Calculations on the reaction HfCl4 → HfCl3* + Cl* at a full inhibitor layer of butanethiol (bound by BuSH → C4H9S* + H*; 3.6 per nm²) on bare CoSi2(111), ending in a Si-Co-Si trilayer (1.10 nm² cell) with r2SCAN+rVV10 (remark: an unconfirmed saddle) yield a partial charge of the reacting Hf atom at the transition state from Bader analysis of 2.21 e and a partial charge of the reacting Cl atom at the transition state from Bader analysis of -0.73 e.
Calculations on the reaction MoCl5 → MoCl4* + Cl* at a full inhibitor layer of octylphosphonic acid (bound by OctPO3H2 → PC8H18O3* + ½ H2; 5.0 per nm²), less one molecule per cell, on bare TiN(100) (1.78 nm² cell, gas at 10 Pa) with transition-state theory on rev-vdW-DF2//r2SCAN+rVV10 (remark: not checked against measurements; a product has no bond to the surface, and might desorb; an unconfirmed saddle; each molecule is taken to wait as the bound ion; the adsorbed precursor is ionized, so this holds only at about one per cell; the product can fall back, so it assumes a further step that takes 1 s; with estimated vibrations) yield a log10 of the net rate per site in s⁻¹ at 250 °C, for this reaction in the absence of competing ones of -2.4, a log10 of the net rate per site in s⁻¹ at 400 °C, for this reaction in the absence of competing ones of -5.2 and a log10 of the net rate per site in s⁻¹ at 550 °C, for this reaction in the absence of competing ones of -6.9.